{"compound": "perovskite SrHfO3:Ga,Nb (1 Ga_Hf + 1 Nb_Hf per 8 f.u.)", "system": "lowest-energy configuration found, zero stress, space group P-1, pseudocubic axes with a ≤ b ≤ c", "method": "PBEsol on r2SCAN+rVV10 geometries", "remark": "not checked against measurements", "site-averaged aa component of the O Born effective charge tensor [e]": -2.74, "mean O BEC along b [e]": -2.75, "mean oxygen Born dynamical charge along c [e]": -2.72}